crystal, space group, theory, result
triclinic C14H14CuN4O6, No. 2, r²SCAN+rVV10 shifted to the HSE06 gap, refractive index at 589 nm at 12° to the c axis 1.62; refractive index at 589 nm for light polarized at 28° to a 1.81; refractive index for 589 nm light polarised at an angle of 18° to the b-axis 1.96
AcMgPtZn2, Imm2, r²SCAN, formation energy -0.62 eV per atom
Mg2Cu3Al2, R-3m, r²SCAN, resistivity–mean free path product along the worst axis 14.0 ×10⁻¹⁶ Ω m²
triclinic C6H15NO2, No. 2, r²SCAN+SOC, magnitude of the valence-band spin splitting 0.00 meV; valence-band spin-splitting coefficient α 0.00 eV Å; energy separation of the spin-split conduction bands 0.00 meV; spin-splitting parameter α of the conduction band 0.00 eV Å
cubic La4CoIn12, No. 229, r²SCAN, La 5d contribution to N(E_F) in states per eV per La atom 0.44; La 4f contribution to N(E_F) in states per eV per La atom 0.10; Co 3d contribution to N(E_F) in states per eV per Co atom 1.27; In 5s contribution to N(E_F) in states per eV per In atom 0.062; In 5p contribution to N(E_F) in states per eV per In atom 0.21
tetragonal Ba5BiSbO2, No. 123, r²SCAN+rVV10, elastic constant C11 58.4 GPa; elastic constant C12 47.7 GPa; elastic constant C13 22.1 GPa; elastic constant C33 71.0 GPa; elastic constant C44 17.1 GPa; elastic constant C66 31.0 GPa
tetragonal LiNd2Si2, No. 127, r²SCAN, N(E_F) 0.48 per eV per atom
orthorhombic Ge3AsTe4, No. 44, r²SCAN+rVV10, N(E_F) 0.32 per eV per atom
orthorhombic Fr3PaS4, No. 65, r²SCAN+SOC, magnitude of the valence-band spin splitting 0.00 meV; valence-band spin-splitting coefficient α 0.00 eV Å; energy separation of the spin-split conduction bands 0.00 meV; spin-splitting parameter α of the conduction band 0.00 eV Å
KSnBr3, Cmcm, r²SCAN+rVV10, "effective hole mass along the crystallographic c axis 0.38 m0; a-axis hole effective mass 0.85 m0; b-axis hole mass m_h,b 0.87 m0"
tetragonal V5Cr3, No. 123, r²SCAN, V 3d orbital occupancy per atom 3.9; centroid of the occupied V 3d PDOS (E_F = 0) -1.51 eV; Cr 3d orbital occupancy per atom 5.2; centroid of the occupied Cr 3d PDOS (E_F = 0) -1.61 eV
tetragonal HfZr2TiO, No. 123, r²SCAN, theoretical energy band gap 0.00 eV
monoclinic K2Mn3Br8, No. 12, r²SCAN+U+rVV10, valence-band separation E_v1 − E_v2 within the VBM spin channel 0.00 eV
trigonal GeSb4Te6S, No. 164, r²SCAN+rVV10 shifted to the HSE06 gap, real part of the refractive index at 589 nm with the electric field perpendicular to c 5.07; refractive index at 589 nm for light polarized along c 6.83
BaSrOSe, Pca21, r²SCAN+rVV10, effective hole mass along the crystallographic c axis 0.34 m0; a-axis hole effective mass 1.6 m0
TiNb5Ir2, P-4m2, r²SCAN, bulk modulus 227 GPa
half-Heusler TaFeSb, -, r²SCAN shifted to the HSE06 gap, refractive index extrapolated to infinite wavelength 4.08; high-frequency dielectric constant 16.7; RI at 589 nm 4.86; absorption threshold for vertical transitions at α = 1 μm⁻¹ 2.45 eV; theoretical onset energy in excess of the band gap E_g 0.87 eV; absorption threshold for vertical transitions at α = 10 μm⁻¹ 2.81 eV
cubic BaPu2O4, No. 227, r²SCAN+U, V_zz at the Ba nucleus 0.00 ×10²¹ V/m²; V_zz at the O nucleus -0.77 ×10²¹ V/m²; O quadrupolar asymmetry parameter η_Q 0.00; abs(C_Q) for O 0.479 MHz; highest O NQR frequency 0.144 MHz
Li4ICl3, Pmn21, r²SCAN, atomic volume 23.2 Å3/atom
cubic ordered Hg0.25Cd0.75F2, No. 221, r²SCAN, theoretical energy band gap 2.80 eV
Nd3N2SeBr, Pnma, r²SCAN+rVV10, atomic volume 24.3 Å3/atom
rhombohedral K3Er3ZrS8, No. 166, r²SCAN+rVV10, closest Zr–S contact distance 2.60 Å; closest Er–S contact distance 2.70 Å; closest K–S contact distance 3.15 Å
cubic perovskite CsHgF3, No. 221, r²SCAN, Cs 5p orbital occupancy per atom 6.0; Cs 5p-band center vs. VBM (occupied states) -6.20 eV; Hg 5d orbital occupancy per atom 9.9; Hg 5d-band center vs. VBM (occupied states) -4.44 eV; F 2p orbital occupancy per atom 5.8; F 2p-band center vs. VBM (occupied states) -2.72 eV
cubic SrLa7, No. 225, r²SCAN, colour parameter L* 86; a* (CIELAB colour) 1; b* (CIELAB color) -2; chroma in the CIE L*a*b* colour space 2